Zn₅S₂Se₂Te [R3m] by RPBE → cell volume per atom 25 Å^3/atom
scandium aluminum nitride Sc₂AlN₃ [P3̄m1], ε_[0001] = +0.8%, uniaxial by CHGNet 0.3.0+D3(BJ) (machine-learned potential) → cell volume per atom 10 Å^3/atom